- BeZnSi₂N₄ (Pc, #7): QSGW calculated band-gap energy 7.32 eV
- Sm4RhIn (F-43m): PBEsol with the coupling to phonons Sommerfeld coefficient 14.66 mJ/(mol K²)
- IrLaO₄ (P2₁/c, #14): r2SCAN meta-GGA modulus of rigidity (G) 58 GPa, elastic modulus (E) 154 GPa
- NdCsO₂ (P6₃/mmc, #194): r2SCAN meta-GGA frequency of the highest optical mode at q = 0 neglecting LO–TO splitting 451 cm⁻¹, position of the strongest Raman peak between 120 and 400 cm⁻¹ 330 cm⁻¹, Raman scattering efficiency of the strongest peak in the 120–400 cm⁻¹ range 99.0 10⁻⁹ per cm and steradian, peak area of the strongest Raman mode in the 120–400 cm⁻¹ region normalized to the area of the entire spectrum 90 %, total Raman dS/dΩ (non-LO modes, 120–400 cm⁻¹) 110.0 10⁻⁹ per cm and steradian
- SnInAgSe₄ (I4̄, #82): r2SCAN+rVV10 volume per atom 28.4 A^3/atom
- Sc5SiTe5 (C2/m): r2SCAN+rVV10 bulk modulus B0 60 GPa
- Ga₇ZnCa₂ (P4̄m2, #115): r2SCAN meta-GGA total magnetic moment per atom 0.00 μ_B/atom
- Ca₂Ge₇O₁₆ (P4̄b2, #117): r2SCANh calculated Eg^dir 4.93 eV, crystallographic density Dx 4.70 g cm⁻³, decomposition energy ΔEd (compound minus competing phases) 0 meV atom⁻¹; vs experiment: optical gap 5.5 eV (powder, diffuse reflectance)
- VCa₃N₃ (Cmcm, #63), (010)-oriented surface: r2SCAN meta-GGA IP 2.29 eV
- Dion–Jacobson layered perovskite Nb₃Ca₂RbO₁₀: r2SCAN, of the electrons alone, at long wavelengths refractive index 2.047, birefringence Δn 0.151
- Sr7Bi3O2 (I4/mmm): r2SCAN meta-GGA minimum over directions of the r2SCAN phonon-limited resistivity ρ at 300 K 75.60 uOhm cm
- MgSb₄Te₇ (P3̄m1, #164): AMSET without the carriers' screening of phonons (r2SCAN's bands fitted to HSE06's, with spin-orbit coupling) hole POP scattering rate at 600 K (undoped crystal) 72.1 per ps